MgTiO3 (P4mm) by PBEsol => mean electronic relative permittivity 4.233, long-wavelength refractive index (mean over directions) 2.057, birefringence (extraordinary less ordinary index) -0.066; vs measured: MgTiO3 (geikielite (hexagonal), R-3): refractive index 2.19 (mean index)
Li4BrCl3 (Pm-3m) by r2SCAN => mean electronic relative permittivity 2.921, long-wavelength refractive index (mean over directions) 1.709, birefringence (extraordinary less ordinary index) 0.000
Ca2SnO4 (Pbam) by PBE => mean electronic relative permittivity 3.958, long-wavelength refractive index (mean over directions) 1.990
Li4Ti2SiGeO10 (P-4m2) by PBEsol => mean electronic relative permittivity 3.683
rock salt LiCl (Fm-3m) by PBE => mean electronic relative permittivity 2.948, long-wavelength refractive index (mean over directions) 1.717, birefringence (extraordinary less ordinary index) 0.000; vs measured: electronic permittivity 2.7 (NaCl type, infrared reflectivity oscillator fit), refractive index 1.66 (rocksalt, single crystal)
Ga4TeSe3 (P3m1) by r2SCAN+D3(BJ)-ATM (remark: doubtful) => mean electronic relative permittivity 7.690
ZrGe2Si3N8 (Pm) by r2SCAN => mean electronic relative permittivity 4.836, long-wavelength refractive index (mean over directions) 2.199
GeSiO4 (P2) by r2SCAN => mean electronic relative permittivity 2.637, long-wavelength refractive index (mean over directions) 1.624